Nb5Ga [No. 10], uniaxial strain ε = -1.5% along [100] by hybrid DFT (HSE06) → D(E) averaged from about 0.2 eV below to about 0.2 eV above EF 0.742 states/eV per atom
YGa2 [No. 63], cell parameters taken from ScGa2 by DFT (LDA) → D(E) averaged from about 0.2 eV below to about 0.2 eV above EF 0.477 states/eV per atom
V3S2 [I4/mmm] by rVV10 → D(E) averaged from about 0.2 eV below to about 0.2 eV above EF 0.712 states/eV per atom
In4BiSb3 [No. 107], at 1.5 GPa by DFT-PBEsol → D(E) averaged from about 0.2 eV below to about 0.2 eV above EF 0.300 states/eV per atom
MgHfAg4 [Cmmm], at 3 GPa by HSE03 → D(E) averaged from about 0.2 eV below to about 0.2 eV above EF 0.345 states/eV per atom
Ba2AgCu [No. 160] by DFT-PBEsol → D(E) averaged from about 0.2 eV below to about 0.2 eV above EF 0.678 states/eV per atom, Fermi velocity averaged over the Fermi surface 3.678 10⁵ m/s
TiTe (titanium(II) telluride) [No. 187] by AM05 → D(E) averaged from about 0.2 eV below to about 0.2 eV above EF 0.333 states/eV per atom, Fermi velocity averaged over the Fermi surface 1.941 10⁵ m/s
Zr4PdAg [No. 65] by hybrid DFT (HSE06) → D(E) averaged from about 0.2 eV below to about 0.2 eV above EF 0.338 states/eV per atom, G_VRH 52.47 GPa, Young's modulus (Voigt–Reuss–Hill average) 137.1 GPa, ν_VRH 0.306, polycrystalline longitudinal elastic wave velocity vl 4.920 km/s, polycrystalline transverse sound velocity 2.602 km/s
AlB3As4 [No. 160], at 10 GPa by GFN1-xTB (tight binding) → D(E) averaged from about 0.2 eV below to about 0.2 eV above EF 0.081 states/eV per atom
ZrZnAl2 [P4/mmm] by r2SCAN+SOC → D(E) averaged from about 0.2 eV below to about 0.2 eV above EF 0.231 states/eV per atom, Fermi velocity averaged over the Fermi surface 8.801 10⁵ m/s
VRh2Pt [No. 40] by hybrid DFT (HSE06) → D(E) averaged from about 0.2 eV below to about 0.2 eV above EF 0.537 states/eV per atom
CaAg2Ge2 [No. 139] by TM → D(E) averaged from about 0.2 eV below to about 0.2 eV above EF 0.293 states/eV per atom